Simulation summary

crystal; space group; method; result
Cu3TiSe4; #215; DFT-r2SCAN; "mass per unit volume 5.16 g/cm^3; energy relative to the most stable decomposition products -17 meV atom⁻¹; atomisation energy per atom 3.95 eV per atom; total density of states (TDOS) at EF 1.10 per eV per atom"
Ti2O(PO4)2·2H2O; P-1; r2SCAN+rVV10; ΔHf -2.3 eV per atom
MgCr2S4; #227; r2SCAN+rVV10; mean atomic volume 19 Å³/atom
AlAsO4; I-4; AFQMC on cohesion (with the RPA's size correction); "AFQMC cohesive energy 5.17 eV per atom; relative correlation contribution to the cohesive energy 39 %"